Simulation summary

Within HSE06, W2Te3Se3 (P-1) (remark: doubtful: it includes the strain energy of another functional's geometry) is found to have an energy of mixing from WTe3 and WSe3 in the Cmcm structure of 18.34 meV/atom.